Computed values

formula; space group; functional; E_form [eV per atom]
rhombohedral Cl18 Cs2 Nb6 Pb1; R-3; r2SCAN+rVV10; -1.75
monoclinic Ca1 Ga3 Mg9; C2/m; r²SCAN; -0.13
trigonal Br6 Cd1 Li1 Sc1; P-31c; r2SCAN+rVV10; -1.57
Sr2FeVO6; P4/mmm; r2SCAN+U; -2.65
orthorhombic Au1 Ge1 La1 Zn2; Imm2; r²SCAN; -0.61
Fe8Ge2B3; Pmmn; r²SCAN; -0.15
monoclinic Na3 Pu2 Sc1 Se6; C2/m; r2SCAN+rVV10; -1.78
tetragonal Ca4 In5 Y1; P4/mmm; r²SCAN; -0.59
orthorhombic Al1 Fe1 Ga1 Ni1; Pmmm; r²SCAN; -0.34
cubic C1 Ti3 V3; Fd-3m; r²SCAN; -0.22
tetragonal Ag5 Ca1 Mg1; I-4m2; r²SCAN; -0.20
trigonal Cs2 Ga6 Ge3 Te14; P-3m1; r2SCAN+rVV10; -0.50